Computed values

1. bare Pt(111), surface Pt atom (bonded to 9 Pt, and to Zn of the adsorbate; level with the adsorbate-free surface's top heavy atom; one of 3 alike) beside the adsorbed product of the step ZnEt* → Zn* + Et* (earlier: ZnEt2 dissociates at its bond to Et), coverage 0.94 per nm²: RPBE ΔSCF on r2SCAN+rVV10 geometries (remark: its lab check passed, but had no case like this; the program warned about the relaxation's electronic state; the product may have lower forms) core-level Pt 4f7/2 binding energy (from the Fermi level, calibrated to one measured line) 70.91 eV, core-level Pt 4f7/2 binding-energy shift (relative to the substrate's own line) -0.16 eV